Calculated properties

- monoclinic ZrO2, Al_Zr–Ga_Zr complex, charge -1, spin 1/2, about C1 symmetry, nucleus: Zr with 7 O at 2.03 to 2.29 Å, 2.23 Å from the atom with the most spin: PBEsol on HSE06 geometries (remark: this charge is never the stable one; the isotropic part lacks core polarization) axial hyperfine parameter b of ⁹¹Zr (defined by A∥ = a + 2b) -0.58 MHz
- HfZrO4 [Pc], La on Zr's site next to Ti on Hf's site, polar orthorhombic phase, Hf and Zr in alternate (001) planes, charge 0, spin 1/2, about C1 symmetry, nucleus: Zr with 7 O at 2.03 to 2.29 Å, 2.17 Å from the atom with the most spin: DFT-HSE06 (remark: a lower, rearranged state exists; the isotropic part lacks core polarization) axial hyperfine parameter b of ⁹¹Zr (defined by A∥ = a + 2b) -0.49 MHz